compound, symmetry, method, result
NbTaV, #74, DFT (r2SCAN), mass per unit volume 10.61 g cm⁻³; nearest-neighbor distance averaged over all atoms 2.731 angstrom; lattice constant a 5.111 angstrom; unit cell dimension b 5.425 angstrom; unit-cell edge length c 7.337 angstrom; V–neighbour distance averaged over the 6 closest atoms 2.595 angstrom
RbAuTeSe2, C2/c, DFT (r2SCAN), mass per unit volume 5.722 g cm⁻³; nearest-neighbor distance averaged over all atoms 2.667 angstrom; lattice constant a 6.912 angstrom; unit cell dimension b 12.42 angstrom; unit-cell edge length c 7.835 angstrom; β angle of the conventional unit cell 101.4 degrees